Calculations on the CaPdSeO6 (11-20) surface in P312, no. 149 (t_film = 7.5 Å) with HISS yield a computed lowest direct bandgap of 2.698 eV.

Calculations on WMo8Pt3 in P2/m with vdW-DF-cx yield a D(E) averaged from about 0.4 eV below to about 0.4 eV above E_F of 0.851 states/eV per atom.

Calculations on a tantalum substitutional on niobium (12-fold site) in Nb5Se4 in I4/m, no. 87 (1/15 substitution) with HSE06 (remark: doubtful: the average over energy may be far from the value at the Fermi level itself, and can even change the other way) yield a D(E) averaged from about 0.4 eV below to about 0.4 eV above E_F of 0.404 states/eV per atom.

Calculations on the (100) surface of Rb2CrCl4 in I4/mmm (9.9 Å film) with HSE06 yield an ionisation energy of 3.6 eV.

With r²SCAN, we obtain for the neutral helium interstitial in LaCoPoO6 in P312, no. 149 (27 atoms per supercell) a displacement d_max of the most displaced host atom of 0.067 Å.

With LDA, we obtain for a neutral yttrium-site vacancy in Mg5LaY2 in I4/mmm, no. 139 (40 atoms per supercell) (remark: doubtful: the average over energy may be far from the value at the Fermi level itself, and can even change the other way) a D(E) averaged from about 0.4 eV below to about 0.4 eV above E_F of 0.842 states/eV per atom.

With r²SCAN, we obtain for a neutral indium-on-phosphorus antisite (site 1 of 7) in In7GaP7Sb in Cm, no. 8 (32 atoms per supercell) a mean radial shift ⟨Δr⟩ of the defect's first neighbours (negative if inward) of 0.166 Å and a displacement d_max of the most displaced host atom of 0.217 Å.

Calculations on Ti7Ni6 in R-3m, no. 166 with HISS yield a computed bandgap of 0.0 eV.

With PBEsol, we obtain for NbRhAs in Pnma a formation energy per atom of -0.7 eV/atom.

With PET-MAD-S 1.6 (machine-learned potential), we obtain for the PtSbAs (001) surface in P213, no. 198 (t_film = 12.4 Å) a γ_surf of 1.0 J/m2.

With rMS-RPBEl, we obtain for Ga7P2As5 in Cm, no. 8 a computed maximum bandgap in the neighbourhood of the Fermi energy of 1.066 eV and a computed occupied-unoccupied gap of 1.066 eV.

With r2SCAN+rVV10, we obtain for the (100) surface of Ba2CrO3F in P4/nmm (5.9 Å film) (remark: doubtful: it includes the strain energy of another functional's geometry) a γ_surf of 1.1 J/m2.